Compound; Space group; Case; Theory; Remark; Result
rutile GeO2; P42/mnm; Cl migration by the interstitial mechanism, path: the lowest for long-range travel along one line, charge +1; hybrid DFT (HSE06); "a rival form or path lies close; not checked against measurements"; "lowest principal value of the migration dipole tensor, P_saddle − ⟨P_ground⟩ with the ground state averaged over its orientations (positive when it dilates the lattice) -20.4 eV; second-largest eigenvalue of the migration dipole tensor P_sad − ⟨Pgs⟩, ground state averaged over its orientations, positive sign for dilation 4.0 eV; ΔP_max, largest principal elastic dipole of the transition state after subtracting the orientation-averaged ground-state dipole (positive for dilatation of the crystal) 8.7 eV"
AlN(0001), with NH2 on three in four of the top Al atoms and NH3 on the rest; -; reaction Ru(chd)(CO)3 → Ru(chd)(CO)2* + CO (Ru(chd)(CO)3 = tricarbonyl(1,3-cyclohexadiene)ruthenium), 1.00 nm² cell; HSE06-D3(BJ)//r2SCAN+rVV10; "r2SCAN+rVV10 missed its lab check on barriers; the polar slab has an unscreened field"; "energy barrier with respect to the adsorbed state 1.96 eV; ΔE‡ relative to the separated reactants 1.33 eV"
monoclinic HfO2; P21/c; S on O's site, on the O site with 3 Hf neighbours at a mean 2.08 Å, net spin 1 μB at charge +3 and 0 μB at charge +2; DD-r2SCAN; "it has rearranged away from the named sites; one charge is never the lowest (negative U)"; "generalized coordinate change ΔQ, charge states +3/+2 4.96 amu^½ Å; largest single-atom relaxation between charge states +3 and +2 0.45 Å"
clean Si(001)-2×1, with its top layer of Ge; -; reaction N (adatom) + Ge (top layer) → N (top layer) + Ge (adatom) (an adatom's exchange into the top layer), 2.36 nm² cell; r2SCAN+rVV10; not checked against measurements; "energy of reaction -0.93 eV; E_rxn to the product, at the best site located -1.11 eV"
wurtzite ZnO; P63mc; vacancy of Zn, charge -1, spin 1/2, about Cs symmetry, nucleus: Zn with 4 O at 1.96 to 1.98 Å, 3.56 Å from the atom with the most spin; hybrid DFT (HSE06); the isotropic part lacks core polarization; "⁶⁷Zn Fermi contact parameter a -1.80 MHz; axial component (A∥ − A_iso)/2 of the ⁶⁷Zn hyperfine tensor -0.10 MHz"
gaseous SnH2(PMe3); -; name: dihydrido(trimethylphosphine)tin; ωB97M-V//ωB97X-D3(BJ); -; ΔE_relax (cation, neutral geometry → cation geometry) -0.62 eV
monoclinic ZrO2; P21/c; interstitial B; DD-RSH-CAM; -; "nearest-neighbour B–O distance, charge state +3 1.42 Å; nearest-neighbour B–O distance, charge state +1 1.39 Å; nearest-neighbour B–O distance, charge state -1 1.49 Å"
gas-phase dissociative ionization e⁻ + SiMe2(OEt) → SiMe(OEt) + CH3⁺ + 2 e⁻; -; -; CCSD(T)//ωB97X-D3(BJ); not checked against measurements; 0 K thermochemical threshold energy 11.96 eV